Computed values

## TiCrNiAl (F-43m), -2.4% uniaxial strain along [001]
MACE-MPA-0 (machine-learned potential) results
atomic volume: 13 Å3/atom

## Mo2Ru (Fd-3m)
N12 results
E_f: 0.3 eV atom⁻¹

## Li2InGaTe4 (I-4)
PET-OMat-S (machine-learned potential) results
atomic volume: 32 Å3/atom

## In3GaSe4 (R3m), +1.6% uniaxial strain along [11-20]
r²SCAN+D3(BJ) results
calculated E_g^dir: 0.673 eV

## Cu2HgPbS4 (I-42m), +2% biaxial strain in the (001) plane
r²SCAN+rVV10 results
atomic volume: 22 Å3/atom

## Ba4SbI4Cl (Immm)
PBEsol results
conduction-band effective mass: 0.44 m0

## Mg2STe (P3m1), +0.75% biaxial strain in the (0001) plane
r2SCAN results
cell parameter a: 4.318 Å
c: 6.930 Å
ρ_calc: 3.091 g/cm³
average distance from each atom to its closest neighbor: 2.542 Å
minimum first-shell coordination distance d_min of Mg: 2.441 Å
longest Mg–X distance (X = first-shell neighbor): 2.806 Å

## Hf2Ga (I4/mcm)
r²SCAN+rVV10+SOC results
E_f: -0.5 eV atom⁻¹